a shorted capacitor of wurtzite Al0.67Sc0.33N (0001) between Mo(110) electrodes, 8 cation planes thick, ordered alloy with zigzag chains of the rarer cation, bcc Mo strained to fit the film, abrupt single-domain model, with 1/3 N removed and 1/3 O added for each outermost cation at its top interface, polarized away from the top interface / HSE06 band edges on the r²SCAN+rVV10 line-up (remark: this method missed its lab check) / electron barrier height for polarization directed away from the interface 1.40 eV / electron SBH at the interface on the head side of the polarization vector 1.77 eV / Schottky barrier for holes Φ$_{Bp}$ (P away from the contact) 2.88 eV / hole injection barrier at the electrode to which the polarization points 2.51 eV
short-circuited Ir(001)/PbTiO$_{3}$(001)/Ir(001) capacitor with a tetragonal P4mm film, 16 cation planes, lower termination TiO$_{2}$, upper termination PbO, face-centered cubic Ir epitaxially strained to the film, no intermixing, single domain, P away from the lower interface / PBEsol on r²SCAN+rVV10 geometries (remark: the same calculation in HSE06 missed its lab check) / electron barrier height for polarization directed away from the interface 0.53 eV / electron SBH at the interface on the head side of the polarization vector 0.80 eV / Schottky barrier for holes Φ$_{Bp}$ (P away from the contact) 1.19 eV / hole injection barrier at the electrode to which the polarization points 0.92 eV
short-circuit capacitor model of (001) Hf$_{0.5}$Zr$_{0.5}$O$_{2}$ in the monoclinic P21/c structure, contacted on both sides by IrO$_{2}$(100) with O termination, 8 cation planes thick, ordered alloy, clamped to the polar phase's lattice, twofold axis a along the polar phase's long axis, rutile IrO2 strained to fit the film, abrupt single-domain model / TASK on r²SCAN+rVV10 geometries (remark: the same calculation in HSE06 missed its lab check) / Φ$_{Bn}$ averaged over both interfaces 3.06 eV / mean Schottky barrier for holes at the two interfaces 2.08 eV
capacitor at V = 0 (film: wurtzite Al$_{0.67}$Sc$_{0.33}$N (0001), both electrodes: TiN (111) with Ti termination), 8 cation planes thick, ordered alloy with zigzag chains of the rarer cation, rock-salt TiN strained to fit the film, single domain, with 1/3 F added for each outermost cation at its top interface, polarized away from the top interface / PBEsol with a finer k-mesh on r²SCAN+rVV10 geometries (remark: the same calculation in HSE06 missed its lab check; the electrode is strained by up to 5.6%; an interface reacted; a band edge is near the Fermi level in r2SCAN+rVV10, so carriers may spill into the film) / electron barrier height for polarization directed away from the interface 0.09 eV / electron SBH at the interface on the head side of the polarization vector 1.53 eV / Schottky barrier for holes Φ$_{Bp}$ (P away from the contact) 2.72 eV / hole injection barrier at the electrode to which the polarization points 1.28 eV
zero-bias MIM junction of FE Hf$_{0.5}$Zr$_{0.5}$O$_{2}$(001) (Pca2_1) with Mo(110) on both sides, 8 cation planes thick, ordered alloy, bcc Mo strained to fit the film, single domain, polarization counted from cubic fluorite, with Ge in place of all the outermost cations at its top interface, polarized toward the top interface / PBEsol on r²SCAN+rVV10 geometries (remark: the same calculation in HSE06 missed its lab check; an interface reacted) / electron barrier height for polarization directed away from the interface 1.28 eV / electron SBH at the interface on the head side of the polarization vector 0.89 eV / Schottky barrier for holes Φ$_{Bp}$ (P away from the contact) 2.73 eV / hole injection barrier at the electrode to which the polarization points 3.12 eV
shorted capacitor of tetragonal (P4mm) BaTiO3 (001) on SrO-ended SrRuO3(001) and under TiN(001), 17 cation planes thick, ending in TiO2, cubic perovskite SrRuO3 and rock-salt TiN strained to fit the film, abrupt single-domain model, polarized away from the top interface, reached by spontaneous reversal from the opposite polarity / HSE06 band edges on the r²SCAN+rVV10 line-up (remark: this method missed its lab check; the top electrode is strained by up to 6.1%; sensitive to spin; carriers spilled into the film in r2SCAN+rVV10, so barriers and fields reflect a pinned band edge, not the interface) / electron barrier height for polarization directed away from the interface 0.37 eV / electron SBH at the interface on the head side of the polarization vector 0.47 eV / Schottky barrier for holes Φ$_{Bp}$ (P away from the contact) 2.96 eV / hole injection barrier at the electrode to which the polarization points 2.86 eV
capacitor at V = 0 (film: wurtzite Zn$_{0.67}$Mg$_{0.33}$O (0001), both electrodes: NiAl (001) with Al termination), 8 cation layers, chemically ordered alloy with zigzag chains of the minority cation, CsCl-structured NiAl strained to fit the film, single ferroelectric domain / HSE06 band edges on the r²SCAN+rVV10 line-up (remark: this method missed its lab check; an interface reacted; sensitive to the k-mesh; carriers spilled into the film in r2SCAN+rVV10, so barriers and fields reflect a pinned band edge, not the interface) / electron barrier height for polarization directed away from the interface -0.20 eV / electron SBH at the interface on the head side of the polarization vector 0.24 eV / Schottky barrier for holes Φ$_{Bp}$ (P away from the contact) 3.65 eV / hole injection barrier at the electrode to which the polarization points 3.21 eV
a shorted capacitor of polar (Pca21) ZrO2 (001) between Ti-ended TiN(111) electrodes, 8 cation planes thick, rock-salt TiN strained to fit the film, abrupt single-domain model, polarization counted from cubic fluorite, with 1 O removed for each outermost cation at its top interface, polarized toward the top interface / spin-polarized r²SCAN+rVV10 on geometries relaxed without spin (remark: the same calculation in HSE06 missed its lab check; a band edge is near the Fermi level in r2SCAN+rVV10, so carriers may spill into the film; electrons in the film probably pin an interface's barrier; the film became distorted at an interface) / electron barrier height for polarization directed away from the interface 0.82 eV / electron SBH at the interface on the head side of the polarization vector 0.15 eV / Schottky barrier for holes Φ$_{Bp}$ (P away from the contact) 3.61 eV / hole injection barrier at the electrode to which the polarization points 4.28 eV